Simulation summary

DFT-PBEsol predicts that a neutral In monovacancy in NaIn3 in #221 (32 atoms per supercell) has a density of states within about 0.4 eV of the Fermi level of 0.403 states/eV per atom.

DFT-r2SCAN gives neutral antisite Al on the As sublattice (next to 4 Ga) in Ga3AlN2As2 in #6 (32 atoms per supercell) a density of states within about 0.4 eV of the Fermi level of 0.086 states/eV per atom.

BEEF-vdW gives Ti10Ga6N in P-31m a density of states within about 0.4 eV of the Fermi level of 0.944 states/eV per atom.

r2SCAN+SOC gives a neutral Al vacancy (4-fold site) in Al4Ta2C5 in C2/m (33-atom cell) a density of states within about 0.4 eV of the Fermi level of 0.281 states/eV per atom.

DFT-r2SCAN predicts that a neutral Pt monovacancy (4-fold site) in Ca2Pt3NiGe4 in #115 (30 atoms per supercell) has a density of states within about 0.4 eV of the Fermi level of 0.467 states/eV per atom.

DFT-r2SCAN gives a Re dopant on a Mo site in WMoRh2Co4 in #38 (1 out of 4) a density of states within about 0.4 eV of the Fermi level of 0.633 states/eV per atom, a spin polarisation near the Fermi level of -1.91 %, a net spin moment of the cell of 15.4 μB and a largest spin moment on one atom of 1.293 μB.

r2SCAN+SOC gives a Hf dopant on a Sc site in Sc4Zr in #12 (1 out of 24) a density of states within about 0.4 eV of the Fermi level of 1.449 states/eV per atom.

DFT-PBEsol predicts that a neutral Sn monovacancy in Hf2SnSb3 in #115 (24 atoms per supercell) has a density of states within about 0.4 eV of the Fermi level of 0.364 states/eV per atom.

DFT-PBEsol predicts that a neutral Ag vacancy in Zr2AgIn in I4/mmm (32-atom cell) has a density of states within about 0.4 eV of the Fermi level of 0.955 states/eV per atom.

DFT-HSE06 predicts that RuIrCu3Al5 in #8 has a density of states within about 0.4 eV of the Fermi level of 0.255 states/eV per atom and an energy of mixing from Ir2Cu3Al5 and Ru2Cu3Al5 in the C2/m structure of 4.369 meV/atom.

DFT-r2SCAN predicts that a neutral Pd vacancy (next to 3 Ca, 5 Pd and 3 Sb) in Ca2Pd9Sb4 in P-3m1 (45-atom cell) has a density of states within about 0.4 eV of the Fermi level of 0.464 states/eV per atom.

HSE03 predicts that a neutral As monovacancy (site 3 of 4) in As8Te3 in #12 (33 atoms per supercell) has a density of states within about 0.4 eV of the Fermi level of 0.291 states/eV per atom.